Calculated properties

Within r²SCAN+rVV10, the (10-10) surface of calcium copper silicide CaCu2Si (#166) (7.1 Å film) is found to have a work function of 3.90 eV. Within HSE06, the (100) surface of NbWMo4 (Cmm2) (4.7 Å film) is found to have a work function of 3.93 eV. Within r2SCAN, the (10-10) surface of intermetallic YPt2Ga (#194) (11.3 Å film) is found to have a work function of 3.67 eV. Within r2SCAN, the (11-20) surface of Nb3WCN3 (#156) (7.3 Å film) is found to have a work function of 4.23 eV. The (001) surface of intermetallic FeAl5 (#51) (20.8 Å film) was studied in r2SCAN, where its work function equals 4.37 eV. The (010) surface of MoNiB2 (P21/m) (4.5 Å film) was studied in HSE06, where its work function equals 4.94 eV. Within PBEsol, the (110) surface of intermetallic Ti2CoCu (#225) (8.4 Å film) is found to have a work function of 4.12 eV. Within r²SCAN+rVV10, the (110) surface of lanthanum nickel germanide La3Ni3Ge2 (#63) (7.8 Å film) is found to have a work function of 2.92 eV. Within rVV10, a nanosheet of OsTlOCl4 (#12) (1 layer) is found to have a work function of 6.62 eV. The (11-20) surface of La2YO3 (P-3m1) (10.5 Å film) was studied in PBEsol, where its work function equals 2.84 eV. The (001) surface of intermetallic Rh2Sn (#62) (4.0 Å film) was studied in HSE06, where its work function equals 4.50 eV. Within r²SCAN+D3(BJ), a nanosheet of tantalum molybdenum sulfide TaMoS4 (#51) (3 layers) is found to have a work function of 6.14 eV. The (0001) surface of intermetallic Pt7Au2 (#162) (13.7 Å film) was studied in HSE06, where its work function equals 5.86 eV. The (010) surface of intermetallic Ca2Zn3In (#8) (6.8 Å film) was studied in PBEsol, where its work function equals 3.70 eV. The (001) surface of θ-CuGa2 (#123) (5.8 Å film) was studied in r2SCAN, where its work function equals 4.54 eV. The (110) surface of intermetallic Sc2Zr3Ni2 (#12) (9.3 Å film) was studied in HISS, where its work function equals 3.66 eV. The (100) surface of strontium copper chromium arsenide SrCuCrAs2 (#119) (4.0 Å film) was studied in r2SCAN, where its work function equals 4.26 eV. A thin film exposing the (010) face of magnesium zinc silicide Mg2ZnSi (about 8 Å thick (on the ordered crystal's own axes), with Ca for the outermost Mg) was studied in BEEF-vdW, where its work function equals 3.35 eV. The (100) surface of intermetallic Sc4Ru3Co (#139) (6.7 Å film) was studied in HSE03, where its work function equals 4.04 eV. Within r2SCAN, the (110) surface of Ni4AgAl5 (P4/mmm) (8.1 Å film) is found to have a work function of 4.72 eV. Within HSE06, the (100) surface of Ag2CuSbSe4 (#121) (8.6 Å film) is found to have a work function of 5.22 eV. A thin film exposing the (11-20) face of hafnium zinc nitride Hf2ZnN (about 10 Å thick (on the ordered crystal's own axes), with Cd for the outermost Zn) was studied in r2SCAN, where its work function equals 3.56 eV. The (110) surface of Sc3RhAu2 (P4/mmm) (9.3 Å film) was studied in r2SCAN, where its work function equals 3.64 eV. Within PBEsol, the (100) surface of calcium palladium platinum germanide CaPdPtGe2 (#119) (8.6 Å film) is found to have a work function of 4.05 eV.